Compound & Case & Method & Remark & Initial-state In 1s core-level shift (CLS) from the mean In binding energy in the defect-free film [eV] & Initial-state chemical shift of the In 1s XPS binding energy from the same atom's defect-free value [eV] \\
\hline
amorphous InGaZnO$_{4}$ generated with a cooling rate of 3 K/ps & In atom (neighbours O at 2.11, 2.12, 2.18 and 2.47 Å; H at 1.76 Å; nearest metal Zn at 3.30 Å; 1.76 Å from the defect) at an O vacancy holding two H (charge 0; as two H on metals; the missing O was bonded to 1 In, 1 Ga and 2 Zn; nearest metals Ga at 1.9 Å, Zn at 2.2 Å, In at 2.4 Å, Zn at 2.5 Å and Ga at 3.5 Å) & r²SCAN & not checked against measurements; a learned potential made the glass; with the core hole its sign may differ & 0.14 & -0.40 \\